When BaZn2As2 (P-3m1) (+2% biaxial strain parallel to (0001)) is calculated with r²SCAN, the median energy of the optical transitions is 3.455 eV, the energy relative to the unstrained cell is 6.762 meV/atom and the mean in-plane stress, positive in tension is 2.153 GPa. We ran rigid-ion Morse (force field) on SrTi3O7 (P21/m) (+2% uniaxial strain along [100], other dimensions held) and found that its energy relative to the unstrained cell is 3.186 meV/atom and its uniaxial stress, positive in tension is 3.937 GPa. We ran SevenNet-l3i5 (machine-learned potential) on Y6Rh2Al5SnGe4 (Amm2) and found that its lowest optical phonon at the zone centre (negative if imaginary) is 92.50 cm⁻¹. When Hf3NbSe7Te (P3m1) is calculated with optB88-vdW, the theoretical band gap is 0.00 eV. When FeIr2Zn (P4/mmm) is calculated with PBEsol (remark: not the ground state), the density of states within about 0.2 eV of the Fermi level is 0.882 states/eV per atom, the mean Fermi velocity is 3.874 10⁵ m/s, the spin polarisation near the Fermi level is 17.65 %, the shear modulus (Hill average) is 109.6 GPa, the Young's modulus (Hill average) is 286.3 GPa and the elastic constant C11 is 430.9 GPa. When In2Ga3Al2P7 (R3m) (ε = +1.5% along [1-100], all other strain components zero) is calculated with HSE06, the theoretical smallest direct gap is 1.852 eV. We ran r²SCAN on ZrCr2SiC4 (P3m1) and found that its density of states within about 0.2 eV of the Fermi level is 0.477 states/eV per atom. When ZrRh6Al (P4/mmm) (+2% biaxial (001) strain at constant perpendicular cell length) is calculated with SevenNet-0 (machine-learned potential), the energy relative to the unstrained cell is 14.62 meV/atom and the mean in-plane stress, positive in tension is 7.592 GPa. When Hf2N (I41/amd) (same cell size and shape as Ti2N) is calculated with PBEsol, the density of states within about 0.2 eV of the Fermi level is 0.400 states/eV per atom. We ran PBEsol on Ag5Au2 (I4/mmm) (-2% biaxial strain parallel to (100)) and found that its mean in-plane stress, positive in tension is -4.344 GPa. We ran r²SCAN on Pd9NiAg2 (P4/mmm) (-2% biaxial strain parallel to (001)) and found that its density of states within about 0.4 eV of the Fermi level is 1.039 states/eV per atom and its spin polarisation near the Fermi level is -31.20 %. We ran HSE06 on In2Al6AsPSb6 (Cm) and found that its lattice constant a is 14.97 Å, its lattice constant b is 8.626 Å, its lattice constant c is 8.668 Å, its density is 4.454 g/cm³, its mean distance to the nearest neighbour is 2.572 Å and its β of the conventional cell is 125.1 °.